First-principles data

crystal & space group & case & functional & remark & result & experiment \\
\hline
Cs2CuRhF6 & Fm-3m & - & LAK & - & onset of strong absorption (10 per μm) 0.991 eV; reflectance at 589 nm 65.42 %; refractive index at 589 nm 0.211; extinction coefficient at 589 nm 0.987; refractive index at 193 nm 1.951; extinction coefficient at 193 nm 0.959 & - \\
hexagonal vanadium diboride & - & (0001)-plane biaxial strain: -0.8% & PBEsol & - & lowest optical phonon at the zone centre (negative if imaginary) 494.1 cm⁻¹ & - \\
La3Rh2ZnGa2 & Imm2 & - & HSE06 & doubtful: it includes the strain energy of another functional's geometry & formation energy -0.69 eV per atom & - \\
Hg$_{3}$PI$_{3}$ & Pm & - & HSE12 & - & calculated band gap 1.82 eV & - \\
MgCd$_{4}$Zn$_{2}$Te$_{7}$ & Imm2 & -1% [100] uniaxial strain & PBEsol & - & volume 32.1 Å³ per atom & - \\
B4Al3Sb4As3 & Imm2 & - & PBEsol & - & volume 20.0 Å³ per atom & - \\
IrCuAl2 & Cmme & - & HSE06 & - & density of states within about 0.2 eV of the Fermi level 0.049 states/eV per atom & - \\
Hf$_{3}$Zr$_{2}$MnGaSb$_{2}$ & Amm2 & magnetic moments reversed on every other (100) plane & PBEsol & - & density of states within about 0.4 eV of the Fermi level 0.680 states/eV per atom; largest spin moment on one atom 3.596 μB; energy relative to the ferromagnetic start 96.11 meV per Mn atom & - \\
Cu3Au-type CrPt$_{3}$ & - & (110)-plane biaxial strain: +1.5% & BEEF-vdW & - & net magnetic moment 0.70 μB per atom & unstrained CrPt3 (Cu3Au type, Pm-3m): saturation moment per atom = 0.545 μB (0 K, ordered state) \\
calcium metatantalate & P4/mmm & - & MACE-MPA-0 (machine-learned potential) & - & elastic constant C44 52.14 GPa; Poisson's ratio (Hill average) 0.308; longitudinal speed of sound in a polycrystal 6.823 km/s; transverse speed of sound in a polycrystal 3.596 km/s; elastic Debye temperature 499.2 K & - \\
Ni2AuZn & P4/mmm & at 2.5 GPa & HISS & doubtful: the cell isn't fully relaxed & calculated band gap 0.00 eV & - \\
sillimanite (Al$_{2}$SiO$_{5}$) & - & - & MACE-MPA-0 (machine-learned potential) & - & formation energy -3.10 eV per atom & formation enthalpy = -2586.7 kJ/mol (sillimanite, 298 K) \\